DFT results

At the HISS level, an O vacancy holding one H in amorphous In-Ga-Sn-Zn oxide (In:Ga:Sn:Zn = 2:1:1:2) (12 sampled sites that can trap electrons, Fermi level at the conduction band minimum) (remark: a learned potential made the glass; not checked against measurements) shows a share of sites whose stable charge is +1 of 92 % and a share of sites whose stable charge is -1 of 8 %.